According to HSEsol, Sr₂GaMnO₅F (space group Pmmm) (remark: not the ground state) has a magnetization M of 0.30 μB per atom.